First-principles data

At the GGA-PBE level, gold [Fm-3m, no. 225] shows a Poisson's ratio (Hill average) of 0.433, a longitudinal speed of sound in a polycrystal of 3.073 km/s, a transverse speed of sound in a polycrystal of 1.058 km/s and an elastic Debye temperature of 137.0 K. In experiments on it, the Poisson's ratio is 0.4 (298 K), the longitudinal speed of sound is 3.2 km/s, the transverse speed of sound is 1200 m/s, or 1.2 km/s (293 K, hard drawn) and the Debye temperature is 165 K (low-temperature value).